Computed values

formula  symmetry  case  method  remark  result
InScYN₃  I4mm  ε_biax = +2% in the (100) plane, all other strains zero  r²SCAN  -  hole conductivity effective mass (directional harmonic mean) 0.397 mₑ; E(ε) − E(0) 13.45 meV/atom; average in-plane stress (tensile positive) 7.869 GPa
defect chalcopyrite Al₂HgTe₄  -  external pressure of 4 GPa  PBEsol  -  hole conductivity effective mass (directional harmonic mean) 0.217 mₑ
Sc2AlN3  P-3m1  +2.4% uniaxial strain along [0001], other dimensions held  PBEsol  -  hole conductivity effective mass (directional harmonic mean) 0.446 mₑ
Ga₃ScMg₂O₈  Cm  -  PBE  doubtful  hole conductivity effective mass (directional harmonic mean) 1.937 mₑ
TiSi2O6  C222  at 4 GPa  PBE  doubtful  hole conductivity effective mass (directional harmonic mean) 2.059 mₑ
HfAl₂SrO₆  P4/mmm  -  PBEsol  -  hole conductivity effective mass (directional harmonic mean) 0.814 mₑ
AlBa₃As₃  Cmce  +2.25% shear deformation between [010] and [001]  PBE  -  hole conductivity effective mass (directional harmonic mean) 0.842 mₑ; E(ε) − E(0) 1.004 meV/atom; τ_shear 0.420 GPa
alpha-quartz GeO₂  P3₂21  ε_[1-100] = -0.75%, uniaxial  WC  doubtful  hole conductivity effective mass (directional harmonic mean) 7.620 mₑ